First-principles data

| compound | symmetry | case | theory | remark | result |
|---|---|---|---|---|---|
| GaLa6Sb2 | - | thin film exposing the (10-10) face, ~15 Å thick, indexed on the ordered crystal's axes, outermost La replaced by Ce | GGA-PBEsol | - | work function Φ 2.84 eV |
| Ni3PtCo3Mn | #25 | Pd atom occupying a Pt lattice site (Pd(Pt)), site fraction 1/4 | r²SCAN | - | average DOS within approximately ±0.4 eV of the Fermi level 0.814 states/eV per atom; spin polarization P close to the Fermi level -60.89 %; total magnetic moment per cell 47.37 μ_B; maximum local spin moment 3.571 μ_B |
| MnCu2SiS4 | #121 | neutral antisite Cu on the Si sublattice (Cu(Si)), supercell size: 32 atoms, reference: pure elements | r²SCAN | - | defect formation enthalpy ΔHf 1.93 eV |
| α-copper(II) orthovanadate | - | Te atom occupying a vanadium lattice site (Te(V)), site fraction 1/4 | r2SCAN+rVV10 | - | total magnetic moment per cell 5 μ_B; maximum local spin moment 0.659 μ_B |
| AlB3P4 | R3m | - | r²SCAN | - | unit-cell parameter a 3.352 angstrom; c 33.78 angstrom |
| LaSrAsS(11-20) surface | #160 | thickness t = 4.3 Å | MACE-MPA-0+D3(BJ) (machine-learned potential) | - | specific surface energy 0.97 J/m² |
| CaTiF6 (calcium fluorotitanate) | #225 | (001) facet, thickness t = 12.3 Å | r²SCAN | - | electron affinity 4.57 eV |
| SnNbS4 | #12 | nanosheet, 2L | rev-vdW-DF2 | - | work function Φ 5.91 eV |
| Ga6Mg2Ba(100) surface | #71 | thickness t = 4.3 Å | r²SCAN | - | average DOS within approximately ±0.2 eV of the Fermi level 0.308 states/eV per atom |
| SnGe6Si | #38 | neutral antisite Ge on the Si sublattice (Ge(Si)), supercell size: 32 atoms, reference: pure elements | LDA | doubtful: it includes the strain energy of another functional's geometry | defect formation enthalpy ΔHf -0.08 eV |
| AlGa6BP4Sb4 | #8 | - | HSE06 | - | calculated VBM–CBM gap 0.29 eV |
| Cu2MgSbS4 | #121 | Li atom occupying a Cu lattice site (Li(Cu)), site fraction 1/8 | GGA-PBEsol | - | average DOS within approximately ±0.4 eV of the Fermi level 0.315 states/eV per atom |
| Pd7Ca | #225 | neutral Pd monovacancy (V(Pd)) (next to 12 Pd), 32-atom host supercell | r²SCAN | - | average outward movement of the atoms coordinating the defect site -0.028 angstrom; maximum change in position of a host atom 0.028 angstrom |
| InGa5BAs7 | R3m | - | r2SCAN+SOC | doubtful: it includes the strain energy of another functional's geometry | ΔEf -0.28 eV per atom |
| Sn2S3Te | #26 | nanosheet, 1-layer-thick film | MACE-MPA-0 (machine-learned potential) | doubtful: it includes the strain energy of another functional's geometry | ΔEf -0.28 eV per atom |
| TiScO | #129 | - | SevenNet-l3i5 (machine-learned potential) | doubtful: it relaxed to a cell whose proportions differ from the given one's by over 8% | minimum optical phonon frequency ω_min at the Γ point (imaginary modes negative) 123.6 1/cm |
| ZrCu2F8 | #97 | - | HSE06 | - | maximum local spin moment 0.839 μ_B |
| Cu2PtFe | #119 | neutral antisite Fe on the Cu sublattice (Fe(Cu)) (site 1 of 2), 32-atom host supercell | GGA-PBEsol | - | average DOS within approximately ±0.4 eV of the Fermi level 0.718 states/eV per atom; spin polarization P close to the Fermi level -55.28 %; total magnetic moment per cell 29.12 μ_B; maximum local spin moment 2.957 μ_B |
| PdSi3P4 | #121 | - | B1WC | - | calculated widest gap in the density of states around EF 1.121 eV; calculated ε(lowest unoccupied) − ε(highest occupied) 1.121 eV |
| In4Au5Ni(110) surface | #12 | thickness t = 11.8 Å | HISS | doubtful: it includes the strain energy of another functional's geometry | specific surface energy 0.78 J/m² |
| MnC6N6H8O2 | #12 | neutral H monovacancy (V(H)) (site 2 of 3), supercell size: 46 atoms, reference: pure elements | rVV10 | - | defect formation enthalpy ΔHf 0.88 eV |
| TiTaPtAl3 | Amm2 | (010) surface, 11.6 Å film | TASK | - | work function Φ 3.98 eV |
| Ni6Pd | #166 | - | GGA-PBEsol | - | K0 223 GPa |
| 4H(a)-tantalum(IV) selenide | - | Sb atom occupying a Se lattice site (Sb(Se)) (site 3 of 4), site fraction 1/24 | HISS | - | average DOS within approximately ±0.4 eV of the Fermi level 0.534 states/eV per atom |